Computed values

| Crystal | Symmetry | Functional | Absorption cross section per unit volume of a small sphere in water from 400 to 700 nm [μm²/μm³] | Absorption cross section per unit volume of a small sphere in water from 700 to 1350 nm [μm²/μm³] |
|---|---|---|---|---|
| CaIr<sub>2</sub>ScTa | No. 119 | r²SCAN | 16 | 7.1 |
| As<sub>3</sub>CuPt<sub>4</sub>Y<sub>2</sub> | No. 115 | r²SCAN | 16 | 7.5 |